Computed values

| Formula | Symmetry | Case | Method | Remark | Result |
|---|---|---|---|---|---|
| monoclinic HgZn2Te3 | C2, no. 5 | neutral Hg on the Te site (4-fold site), 24-atom cell | HSE06 | - | calculated max. energy gap near EF 0.460 eV; calculated energy gap between occupied and unoccupied states 0.104 eV |
| Zr2ZnN | R-3m | (11-20) surface, 9.8 Å film | PBEsol | - | surface energy per unit area 2.0 J/m2 |
| TaNb2Co9 | R-3m | (0001) surface, 12.3 Å film | r²SCAN | - | density of states within about 0.2 eV of the Fermi energy 0.487 states/eV per atom; spin polarization around the Fermi energy -28.64 %; largest atomic spin magnetic moment 1.406 Bohr magnetons |
| trigonal RuCu3Al6 | P3m1, no. 156 | - | rSCAN | - | density of states within about 0.4 eV of the Fermi energy 0.207 states/eV per atom |
| AgBiF4 | I41md | - | PBEsol | - | calculated min. direct gap 2.927 eV |
| monoclinic Co2PtAl4 | C2/m, no. 12 | - | GAM | doubtful: it includes the strain energy of another functional's geometry | ΔH_mix relative to Pt3Al4 (R-3m) and Co3Al4 (R-3m) -24.71 meV atom⁻¹ |
| tetragonal YbRhIn5 | P4/mmm, no. 123 | neutral interstitial C, 28-atom cell, from the pure elements | r²SCAN | doubtful | defect formation enthalpy ΔHf 2.1 eV |
| orthorhombic YPt2Si | Pnma, no. 62 | Si-site Ge, 1 in 8 | PBEsol | - | substitution energy 0.6 eV |